DFT results

formula, symmetry, method, electron band mass [mₑ]
SrFe(TeO3)2, C2/c, r²SCAN+U, 4.50
tetragonal RaPbZrTiO6, "P4mm, tetragonal", r2SCAN meta-GGA, 0.91
tetragonal K2MgSiTe4, "I-42m, tetragonal", r²SCAN+rVV10, 0.40
SrReN3, C2/c, r2SCAN meta-GGA, 2.60
triclinic C15H13ClN2S, "P-1, triclinic", r²SCAN+rVV10, 3.70
rhombohedral Ba3MnNpS6, "R-3c, rhombohedral", r²SCAN+rVV10, 28.00
La3CoWO6S3, P63/m, r2SCAN meta-GGA, 3.00
triclinic C12H30O24Sm2, "P-1, triclinic", r²SCAN+rVV10, 8.80
tetragonal AuHfF6, "I4/mmm, tetragonal", r2SCAN meta-GGA, 1.20
monoclinic C4H18B10N2, "C2/c, monoclinic", r²SCAN+rVV10, 12.00
monoclinic Nd2CoPtO6, "P21/c, monoclinic", r²SCAN+U, 2.80
orthorhombic Fe2Mo3O8, "Cmc21, orthorhombic", r²SCAN+U, 11.00